Simulation summary

| formula | symmetry | system | functional | transition level above valence band (+1/-1) [eV] | transition level below conduction band (+1/-1) [eV] |
|---|---|---|---|---|---|
| MgSeO4 | Cmcm | F on O's site, site 8f at 0 0.24 0.04 | DD-RSH-CAM | 4.57 | 3.50 |